When Bi4InSe7 (space group P-3m1) is calculated with r2SCAN+rVV10, the hyperbolic bandwidth is 0.00 eV and the average interband ε₂ between 800 and 2500 nm is 9.1.